Calculated properties

derived from HSE06, and from the study of doping limits (r²SCAN, against HSE06's band edges) run on Zn₄PtO₆ (space group Immm, No. 71) finished: width of the Fermi-level window between the doping limits = 0.02 eV
derived from HSE06, and from the study of doping limits (r²SCAN, against HSE06's band edges) run on NaMg3Ga3Te8 (space group P-4) finished: width of the Fermi-level window between the doping limits = 0.67 eV